formula  symmetry  method  result
monoclinic SrRuZn₃  C2/m  DFT-r2SCAN  mean Bader charge on strontium atoms 1.33 e; mean Bader charge on ruthenium atoms -0.89 e; mean Bader charge on zinc atoms -0.15 e
La2LuS3  P-3m1  DFT-r2SCAN  absorptive part of the interband relative permittivity at 3 eV 2.2; absorptive part of the interband relative permittivity at 5 eV 3.4
Rb4SrPu3O12  Im-3m  r2SCAN+U  magnitude of the Pu spin magnetic moment with spin-orbit coupling 1.77 μ_B; net spin moment with SOC 5.65 μB per formula unit
Na2TlLaBr6  R3  r2SCAN+rVV10  Na–Br nearest-neighbor distance 2.89 Å; La–Br nearest-neighbor distance 2.95 Å; Tl–Br nearest-neighbor distance 3.22 Å
tetragonal Y₂CoRu₃Si₄  P4̄m2  DFT-r2SCAN  plasma energy 4.30 eV; root mean square (RMS) electron velocity on the Fermi surface 5.05 ×10⁵ m/s; λ × ρ0 14.4 ×10⁻¹⁶ Ω m²; smallest intraband plasma frequency 3.93 eV; maximum Drude plasma frequency 4.96 eV; product of bulk resistivity and mean free path (ρ0λ) along the optimal axis 12.4 ×10⁻¹⁶ Ω m²
orthorhombic RbP₇  Pbcm  r2SCAN+rVV10  ΔHf -0.24 eV per atom
hexagonal BaTa₃Se₆  P6₃/mcm  DFT-HSE06  calculated band gap 0.00 eV
tetragonal Zr₃RuRh₂  P4/mmm  DFT-r2SCAN  real permittivity ε′ at 633 nm -1.4; absorptive part ε2 of the complex permittivity for 633 nm light 14